{"compound": "orthorhombic TaCoGe", "space_group": "#62", "method": "r²SCAN", "magnetic moment per atom [μ_B/atom]": 0.00}
{"compound": "monoclinic Cu2ZnSiTe2S2", "space_group": "#5", "method": "HSE06+D3", "magnetic moment per atom [μ_B/atom]": 0.00}
{"compound": "cubic Co3AgN", "space_group": "#221", "method": "r²SCAN", "magnetic moment per atom [μ_B/atom]": 1.01}
{"compound": "cubic ZrAu2Cd", "space_group": "#225", "method": "r²SCAN", "magnetic moment per atom [μ_B/atom]": 0.00}
{"compound": "SrLaFeO4", "space_group": "I4mm", "method": "r2SCAN+U", "magnetic moment per atom [μ_B/atom]": 0.00}
{"compound": "CrNi27Si26", "space_group": "Pm-3m", "method": "GGA-PBEsol", "remark": "the magnetic order is undecided", "magnetic moment per atom [μ_B/atom]": 0.04}
{"compound": "Bi4Sb3S", "space_group": "Pm", "method": "r2SCAN+rVV10", "magnetic moment per atom [μ_B/atom]": 0.00}
{"compound": "monoclinic ZrS3", "space_group": "#11", "method": "r2SCAN+rVV10", "magnetic moment per atom [μ_B/atom]": 0.00}